According to r2SCAN+rVV10, polar orthorhombic (Pca21) ZrO2 with Ce on 12.5% of the cation sites, with the dopants clustered on neighbouring sites (stress-free, Zr28Ce4O64 cell, uniform polarization reversal with the polar and spacer layers swapping roles) (remark: not checked against measurements) has a switching barrier of 21.7 meV per formula unit, an energy of the reversed state relative to the start, with the dopants left in place of 7.9 meV per formula unit and a spontaneous polarization (half the charge switched along c) of 45.9 μC/cm².
At the LDA level, wurtzite GaN containing 50 at.% gadolinium relative to total cations (σ = 0, Ga₂₄Gd₂₄N₄₈ SQS (one configuration), homogeneous P reversal, wurtzite → h-BN-like → inverted wurtzite) (remark: not checked against measurements) shows a switching barrier of 158.4 meV per formula unit and an energy of the reversed state relative to the start, with the dopants left in place of 10.1 meV per formula unit.
According to LDA, Ba-doped polar orthorhombic ZrO₂ (Pca2₁) with Ba on 3.12% of cation sites and charge-compensating vacancies on 1.56% of O sites (film orientation (001), biaxial strain +1%, one Zr₃₁BaO₆₃ SQS, switching path: uniform, via Pbcm, oxygen through the cation planes) (remark: not checked against measurements) has a switching barrier of 127.9 meV per formula unit, an energy of the reversed state relative to the start, with the dopants left in place of -0.1 meV per formula unit and a spontaneous polarization (half the charge switched along c) of 63.9 μC/cm².
According to HSE06 on r2SCAN+rVV10 geometries, Sr-doped polar orthorhombic HfO₂ (Pca2₁) with Sr on 6.25% of cation sites and charge-compensating vacancies on 3.12% of O sites (unstressed, one Hf₃₀Sr₂O₆₂ SQS, uniform polarization inversion, polar → tetragonal → reversed polar) (remark: not checked against measurements; the tetragonal structure is distorted) has a switching barrier of 62.7 meV per formula unit.
At the HSE06 on r2SCAN+rVV10 geometries level, wurtzite Al₀.₆₇Sc₀.₃₃N containing 16.7 at.% gallium relative to total cations ((0001) film, in-plane biaxial strain 0%, a single quasi-random Al₂₄Sc₁₆Ga₈N₄₈ configuration, best (lowest) unconstrained path found for reversing P in 48 f.u.) (remark: not checked against measurements) shows a switching barrier of 69.1 meV per formula unit.
At the HSE06 on r2SCAN+rVV10 geometries level, Y-doped polar orthorhombic Hf₀.₅Zr₀.₅O₂ (Pca2₁) with Y on 6.25% of cation sites and charge-compensating vacancies on 1.56% of O sites (film orientation (001), biaxial strain -1%, one Hf₁₅Zr₁₅Y₂O₆₃ SQS, switching path: uniform, via Pbcm, oxygen through the cation planes) (remark: not checked against measurements) shows a switching barrier of 173.5 meV per formula unit.
At the r2SCAN+rVV10 level, Mg-doped polar orthorhombic HfO₂ (Pca2₁) with Mg on 3.12% of cation sites and charge-compensating vacancies on 1.56% of O sites (film orientation (001), biaxial strain +1%, one Hf₃₁MgO₆₃ SQS, switching path: uniform, via Pbcm, oxygen through the cation planes) (remark: not checked against measurements) shows a switching barrier of 162.9 meV per formula unit, an energy of the reversed state relative to the start, with the dopants left in place of 0.0 meV per formula unit and a spontaneous polarization (half the charge switched along c) of 67.9 μC/cm².
At the r2SCAN+rVV10 level, polar orthorhombic (Pca21) Hf0.5Zr0.5O2 with Gd on 12.5% of the cation sites and Nb on 12.5% of the cation sites (stress-free, one quasi-random Hf12Zr12Gd4Nb4O64 cell, lowest unconstrained path found for polarization reversal in 32 formula units) (remark: not checked against measurements) shows a switching barrier of 15.3 meV per formula unit.
According to LDA, polar orthorhombic (Pca21) ZrO₂ with Ce on 6.25% of the cation sites ((111) film, in-plane biaxial strain -2%, a single quasi-random Zr₃₀Ce₂O₆₄ configuration, best (lowest) unconstrained path found for reversing P in 32 f.u.) (remark: not checked against measurements) has a switching barrier of 11.1 meV per formula unit.
According to r2SCAN+rVV10, charge-compensated Al/Ce co-doped polar orthorhombic Hf₀.₅Zr₀.₅O₂ (Pca2_1) with Al on 12.5% and Ce on 6.25% of cation sites and vacancies on 3.12% of O sites (zero stress, single Hf₁₃Zr₁₃Al₄Ce₂O₆₂ SQS, homogeneous polarization switching via Pbcm, O ions crossing the cation planes) (remark: not checked against measurements) has a switching barrier of 159.2 meV per formula unit, an energy of the reversed state relative to the start, with the dopants left in place of -0.6 meV per formula unit and a spontaneous polarization (half the charge switched along c) of 83.9 μC/cm².
According to PBEsol, Pb-doped polar orthorhombic ZrO₂ (Pca2₁) with Pb on 3.12% of cation sites and charge-compensating vacancies on 1.56% of O sites (unstressed, one Zr₃₁PbO₆₃ SQS, uniform polarization inversion, polar → tetragonal → reversed polar) (remark: not checked against measurements) has a switching barrier of 43.8 meV per formula unit, an energy of the reversed state relative to the start, with the dopants left in place of 35.0 meV per formula unit and a spontaneous polarization (half the charge switched along c) of 48.5 μC/cm².
According to r2SCAN+rVV10, polar orthorhombic (Pca21) HfO₂ (biaxial strain -1% in the (111) film plane, domain-wall-free switching along the path that swaps polar and spacer layers) (remark: not checked against measurements; another path to the same state is lower) has a switching barrier of 92.7 meV per formula unit.
According to PBEsol, wurtzite Al0.75Sc0.25N with B on 8.33% of the cation sites ((0001) film at -2% biaxial strain, one quasi-random Al32Sc12B4N48 cell, uniform polarization reversal through the layered hexagonal structure) (remark: not checked against measurements) has a switching barrier of 260.5 meV per formula unit and an energy of the reversed state relative to the start, with the dopants left in place of -11.8 meV per formula unit.
According to HSE06 on r2SCAN+rVV10 geometries, Al-substituted polar orthorhombic ZrO₂ with Al on 6.25% of cation sites, having compensating vacancies on 1.56% and uncompensated vacancies on 3.12% of its O sites (no applied stress, one quasirandom Zr₃₀Al₂O₆₁ supercell, lowest-energy route found for polarity inversion of 32 f.u., path unconstrained) (remark: not checked against measurements; the saddle is unconfirmed; a path that begins at a vacancy wasn't tried) has a switching barrier of 92.9 meV per formula unit.
According to LDA, strontium- and tin-codoped wurtzite GaN, with 8.33% and 8.33% of cation sites occupied, respectively (no applied stress, one quasirandom Ga₄₀Sr₄Sn₄N₄₈ supercell, lowest-energy route found for polarity inversion of 48 f.u., path unconstrained) (remark: not checked against measurements) has a switching barrier of 92.4 meV per formula unit.
According to PBEsol, wurtzite GaN containing 8.33 at.% scandium relative to total cations ((0001) film, in-plane biaxial strain +3%, a single quasi-random Ga₄₄Sc₄N₄₈ configuration, best (lowest) unconstrained path found for reversing P in 48 f.u.) (remark: not checked against measurements) has a switching barrier of 89.0 meV per formula unit.